With one-shot HSE06 on r²SCAN+rVV10 orbitals and geometries, we obtain for a slab model of the tetragonal Hf0.5Zr0.5O2 (001) surface (P42/nmc, free-standing, 6 cation layers) (indexed with a = 3.6 Å, b = 3.6 Å, c = 5.2 Å, alternating Hf/Zr layers, no adsorbates) (remark: not checked against measurements) a surface energy (mean of both faces) of 1.30 J/m², an energy relative to the bulk monoclinic (P21/c) phase of 471.6 meV per cation and an energy of the crystal that it was cut from relative to the bulk monoclinic (P21/c) phase of 125.5 meV per cation.

Calculations on a slab model of the tetragonal HfO2 (101) surface (P42/nmc, free-standing, 3 cation layers) (clean slab, indexed to a 3.6 × 3.6 × 5.2 Å bulk cell) with r²SCAN+rVV10 (remark: not checked against measurements) yield a surface energy (mean of both faces) of 1.54 J/m², an energy relative to the bulk monoclinic (P21/c) phase of 845.3 meV per cation, an energy of the crystal that it was cut from relative to the bulk monoclinic (P21/c) phase of 127.8 meV per cation and a magnitude of the difference between its faces' vacuum levels of 0.00 eV.

With r²SCAN+rVV10, we obtain for a slab model of the tetragonal ZrO2 (101) surface (P42/nmc, free-standing, 6 cation layers) (Miller indices refer to a 3.6 × 3.6 × 5.2 Å cell, 1×2 supercell, clean surfaces) (remark: not checked against measurements) a surface energy (mean of both faces) of 1.44 J/m², an energy relative to the bulk monoclinic (P21/c) phase of 402.5 meV per cation, an energy of the crystal that it was cut from relative to the bulk monoclinic (P21/c) phase of 60.9 meV per cation and a magnitude of the difference between its faces' vacuum levels of 0.00 eV.